compound & space group & system & method & remark & result \\
\hline
Bi$_{2}$AuCuTe$_{6}$ & Cm, no. 8 & +2.4% uniaxial strain along [001] & HISS+SOC & doubtful: the gap is so narrow that the bands may be crossed or inverted & calculated minimum direct energy gap 0.142 eV \\
AsOF & Cc & - & HSE06+D3 & - & calculated minimum direct energy gap 5.622 eV; directionally averaged hole effective mass (harmonic mean) 1.629 m₀ \\